Simulation summary

| compound | space group | system | method | remark | result |
|---|---|---|---|---|---|
| C | Fd-3m | interstitial Cu, neutral, 1 unpaired electron, 1e20 defects/cm³, 300 K, relaxation-time approximation | PBEsol (partly with r²SCAN force constants) + T-matrix and Boltzmann transport | the same calculation in r2SCAN missed its lab check; leaves out scattering by the defect's spin or reorientation; rough, as its electronic state depends on the k-points; the force constants are rough | phonon frequency (below which 50% of the heat is carried) 12 THz; phonon mean free path (below which 50% of the heat is carried) 80 nm |
| beta-Ga₂O₃ | C2/m | hafnium substituting for gallium adjacent to nitrogen substituting for oxygen (Hf_Ga–N_O), charge 0, on the O site with 4 Ga at 1.87 to 2.07 Å and the Ga site with 6 O at 1.94 to 2.07 Å, atom: Ga with 5 O at 1.93 to 2.26 Å and 1 N at 1.95 Å, 1.9 Å from the defect | HSE06 ΔSCF on r²SCAN geometries | such values missed their lab check, which had only other elements | core-level Ga 2p binding-energy shift (relative to the same site in the perfect crystal) -0.33 eV; core-level Ga 2p binding-energy shift (relative to the mean over Ga's sites in the perfect crystal) -0.37 eV |
| gaseous Mo(CO)(PMe3) | - | name: carbonyl(trimethylphosphine)molybdenum | G0W0@ωB97X-D3(BJ)//ωB97X-D3(BJ) | not checked against measurements | binding energy of occupied level 7 (counted from the highest, with levels of like energy grouped) 9.9 eV; binding energy of occupied level 8 (counted from the highest, with levels of like energy grouped) 10.2 eV; binding energy of occupied level 9 (counted from the highest, with levels of like energy grouped) 11.9 eV; binding energy of occupied level 10 (counted from the highest, with levels of like energy grouped) 12.5 eV; binding energy of occupied level 11 (counted from the highest, with levels of like energy grouped) 13.8 eV; binding energy of occupied level 12 (counted from the highest, with levels of like energy grouped) 14.2 eV |
| SiO2 on GaN(1-100) | - | Si atom (bonded to 1 H at 1.44 Å and 3 O at 1.58 to 1.63 Å; bonded to the added H; 1.9 Å into the amorphous SiO2 from the interface) at an N vacancy with added 2 H (charge +1; 0.3 Å into the amorphous SiO2 from the interface) in a stack | HSE06 ΔSCF | atoms' shifts narrowly missed their lab check; one small model of the interface; atoms move off their sites; a lower structure may be missing; the frozen core made Si's shifts 12% too large in test molecules | core-level Si 2p binding-energy shift (relative to the same atom without the defect) 0.43 eV |
| amorphous In-Ga-Zn oxide (In:Ga:Zn = 1:3:6) | - | Ga atom (bonded to 4 O at 1.82 to 1.87 Å) (the lower in coupling of 2 such), defect-free, quenched sample 8 | LAK on r²SCAN geometries | such values missed their lab check; a learned potential made the glass | quadrupole coupling C_Q of ⁷¹Ga 10.2 MHz |
| normal Hf-O bond near the amorphous HfO₂/amorphous SiO₂ interface (model 2) | - | 0.9 Å into the amorphous HfO2 from interface 1, total charge 0, reaction: Hf-O + H2O → Hf-OH + H-O | HISS | one path at one site in one model; the bonds that change differ from those named; an end point may not be fully relaxed; not checked against measurements | reaction energy (final less initial state) -0.21 eV |
| ZrN | Fm-3m | [110] tensile deformation with full transverse and shear relaxation | r²SCAN | - | volume change (at 15% tensile strain) 7.5 %; volume change (at 17.5% tensile strain) 8.8 %; volume change (at 20% tensile strain) 10.3 % |
| the gas-phase dissociative ionization e⁻ + SbH2(NHtBu) → SbH(NHtBu) + H⁺ + 2 e⁻ | - | - | PBE0-D3(BJ)//ωB97X-D3(BJ) | not checked against measurements | thermochemical threshold energy at 0 K 16.19 eV |
| surface reaction CH₂CH_ads → CH₂_ads + CH_ads on NiAl(100), Al termination | - | - | optB88-vdW//rev-vdW-DF2 | the same calculation in rev-vdW-DF2 missed its lab check; only an estimate, as no saddle converged | activation barrier from the adsorbed reactant 1.43 eV |
| gaseous SnOBr2 | - | name: dibromooxotin | binary-encounter-Bethe (BEB) theory on G0W0 levels//ωB97X-D3(BJ) | this method missed its lab check | peak total electron-impact ionization cross section 13.5 Å² |
| CuAu-type In₀.₅Ga₀.₅As | - | chromium substituting for gallium (Cr_Ga), atomically ordered alloy, global-minimum geometry for each charge state q | DD-r²SCAN | not checked against measurements | transition level above valence band (0/-1) 0.51 eV; pressure coefficient of the transition level's height above the valence band (0/-1) 14 meV/GPa; pressure coefficient of the transition level's depth below the conduction band (0/-1) 86 meV/GPa |
| sublimation 1/2 Zn2(C17H32N3)2(Et)2(s) → ZnC19H37N3(g) (C17H32N3 has SMILES CCN(CC)C(=NC1CCCCC1)[N-]C1CCCCC1) | - | molecular crystal, space group P-1 | r²SCAN-D4//rev-vdW-DF2 | the same calculation in rev-vdW-DF2 missed its lab check on differences between like compounds | static sublimation energy (no vibrations) 155.3 kJ/mol; sublimation enthalpy at 298 K 152.0 kJ/mol |
| Si(100)-2×1 with the dangling bond of every dimer atom saturated by one H | - | etch step (*Si)2(*SiH)SiH → the surface without it + SiH2(g) (SiH2 leaving, with its neighbour's H), in-plane cell area of 1.18 nm² | rev-vdW-DF2//r²SCAN+rVV10 | r2SCAN+rVV10 missed its lab check on barriers; for the first to leave a perfect terrace; the products lie above the transition state; the saddle covers only part of the step | activation barrier 2.56 eV; overall barrier (largest rise from any state to a later one, desorption included) 6.13 eV |
| corundum (Al₂O₃) | - | indium substituting for aluminum (In_Al), spin-polarized, total moment 1 μB at charge state -1 and 0 μB at charge state -2 | HSE | one charge is never the lowest (negative U); such values missed their lab check | relaxation energy (charge -1, from the geometry of charge -2) 1.45 eV; Huang Rhys factor (charge -1, from the geometry of charge -2) 32; effective phonon energy (charge -1, along the -1/-2 configuration coordinate) 38 meV; relaxation energy (charge -2, from the geometry of charge -1) 1.28 eV; Huang Rhys factor (charge -2, from the geometry of charge -1) 28; effective phonon energy (charge -2, along the -1/-2 configuration coordinate) 36 meV |
| hydrogenated amorphous silicon carbonitride (SiCN:H) with 21% H (modelled as Si46N32C26H28) | - | one Xe atom, at one cell's bottleneck, in a ring of 10 Si, 6 C and 4 N atoms, centred 1.83 Å from the nearest atom of the undisturbed glass, closest contact Xe to H 2.49 Å, at the transition state | r²SCAN+rVV10 | the glass is a bond-switching model | Bader charge of Xe 0.03 e; largest displacement of an atom of the glass 1.61 Å; strain energy of the glass 1.05 eV |
| amorphous Ga-Zn oxide (Ga:Zn = 2:1) | - | Zn atom (bonded to 4 O; 3.18 Å from the defect) at interstitial H (charge -1; as H on metal; nearest metals Zn at 1.6 Å, Ga at 1.8 Å, Ga at 2.9 Å, Zn at 3.1 Å and Zn at 3.2 Å) | LAK on r²SCAN geometries | such values missed their lab check; a learned potential made the glass; usually not the lowest form at this charge | quadrupole coupling C_Q of ⁶⁷Zn -25.8 MHz |
| β-Si₃N₄ (0001) facet functionalized with NH₂ at 6.0/nm² and NH at 6.0/nm² | - | Ta atom (in a molecule with no bond to the surface; bonded to 4 N) of intact adsorbed Ta(NtBu)(NEt2)3, at a coverage of 0.67/nm² | r²SCAN+rVV10 | - | shortest bond length Ta-N 1.79 Å; longest bond length Ta-N 2.02 Å; height above the adsorbate-free surface's top heavy atom 4.2 Å |
| pristine Ta(110) | - | C atom (in C5H12AlO; bonded to 3 H and C) of reacted AlMe2(OiPr) (split into C5H12AlO (on Ta) and H (on Ta)), at a coverage of 0.81/nm² | RPBE ΔSCF on r²SCAN+rVV10 geometries | its lab check passed, but had no case like this; other products may be lower | core-level C 1s binding energy (from the Fermi level, calibrated to one measured line) 285.23 eV |
| a-HfO₂-coated a-In₂O₃ | - | Hf atom (bonded to 6 O at 2.03 to 2.36 Å; 3.1 Å from the defect's centre; 0.5 Å into the amorphous HfO2 from the interface) at an O vacancy with added N (charge +4; spin moment 1 μB; 0.3 Å into the amorphous In2O3 from the interface) in a stack | HSE06 ΔSCF | atoms' shifts narrowly missed their lab check; one small model of the interface; the mean of any spin-split line; includes a wider rearrangement of the stack; atoms move off their sites; the frozen core made Hf's shifts 21% too large in test molecules | core-level Hf 4f binding-energy shift (relative to the same atom without the defect) 0.70 eV |
| Ga dangling bond with N_3 back-bonding and an added O, near the SiO₂/Al₀.₂₅Ga₀.₇₅N interface on the polar faces | - | 0.6 Å inside Al₀.₂₅Ga₀.₇₅N from interface 1, where its (0001) metal face meets SiO₂ | r²SCAN | one site in one model; a metastable level in HSE06; a lower structure may be missing; the passivant also bonds to other atoms; the same calculation in HSE06 missed its lab check | transition level above valence band of Al0.25Ga0.75N (0/-1) 0.51 eV |
| monoclinic ZrO₂ | P2₁/c | carbon substituting for oxygen adjacent to gallium substituting for zirconium (C_O–Ga_Zr), charge +3, at a 3-fold site of O, C1 symmetry, local vibrational mode: the 3rd highest of 3, mainly a stretch of Ga-C | HSE06 at r²SCAN's lattice | its lab check passed, but had no case like this; may lie within the host's longitudinal optical band | harmonic wavenumber 838 cm-1 |
| reaction Ru(CH3)Cp(CO)2* + H* → Ru(CH3)(CO)2* + CpH* on Ru(0001) precovered with 10.1 H per nm² | - | A = 1.59 nm² | harmonic transition-state theory on optB88-vdW//rev-vdW-DF2 | the same calculation in rev-vdW-DF2 missed its lab check on clean surfaces' barriers; the layer rearranges into a higher form than its reference, and a lower one may exist; the search may have missed a lower arrangement of the layer; the path may rise further; only an estimate, as no saddle converged; may be too fast, as any rise to the separated fragments isn't counted | log10 of the forward rate constant in s⁻¹ (200 °C, per site at unit coverages) -13.0; log10 of the forward rate constant in s⁻¹ (300 °C, per site at unit coverages) -8.2; log10 of the forward rate constant in s⁻¹ (400 °C, per site at unit coverages) -4.7 |
| Cl/Si₀.₅Ge₀.₅(100)-(2×1) at a coverage of one Cl on each dimer atom | - | etch step (*Ge)(*Si)(*SiCl)GeCl + Cl2(g) → (*Ge)(*Si)GeCl2 + *SiCl2 (Cl2 breaking the Ge-Si dimer bond), at the Ge initially bonded to Cl (2.16 Å), Si (2.41 Å), Si (2.47 Å) and Ge (2.44 Å), breaking its 2.47 Å bond, 1.22 nm² cell | r²SCAN+rVV10 | one random arrangement of the alloy | length of the new Ge-Cl bond in the product 2.23 Å; length of the new Si-Cl bond in the product 2.09 Å |
| a-In-Ga-O (cation ratio In:Ga = 1:5) | - | In atom (with a share of the trapped electrons; neighbours O at 2.14, 2.31, 2.38, 2.38 and 2.39 Å; nearest metal Ga at 2.66 Å; 1.99 Å from the defect) at an O vacancy (charge 0; the missing O was bonded to 1 In and 2 Ga; nearest metals Ga at 1.4 Å, In at 2.0 Å, Ga at 2.7 Å, Ga at 2.9 Å and Ga at 3.3 Å) | r²SCAN | not checked against measurements; a learned potential made the glass; with the core hole its sign may differ | initial-state In 1s binding-energy shift (relative to its element's mean in the defect-free film) 0.21 eV; initial-state In 1s binding-energy shift (relative to the same atom without the defect) 0.39 eV |